Simulation summary

- germanium [Fd-3m, cubic], substitutional Mn on the Ge site at the Lomer dislocation core, Burgers vector 1/2⟨110⟩, line along ⟨110⟩, glide plane (001), core structure: 5/7 ring, one defect per 16.1 Å of line: r2SCAN (remark: the crystal between the cell's cores is strongly sheared) shortest bond length of Mn at the dislocation core in the -2 charge state 2.56 angstrom, net atomic charge of Mn at the dislocation core from Löwdin population analysis, charge state -2 1.06 e, Hirshfeld moment on the Mn atom at the dislocation core (q = -2) 4.44 Bohr magnetons, distance from the dislocation core center to the most stable site, q = -2 2.7 angstrom, ΔV/V (Voronoi) of its most favorable site in the clean core (q = -2) 22.3 %